With r2SCAN+rVV10, we obtain for the reaction ZnEt* → Zn* + Et* (further dissociation; following ZnEt2 → ZnEt* + Et*; the grafted Zn is bonded to three Al of the surface) on clean Al(111) (1.10 nm² cell) a R(Zn-C) in the transition-state geometry, bond broken of 2.21 angstrom and a lower bound on the imaginary frequency of the transition state of 60 1/cm.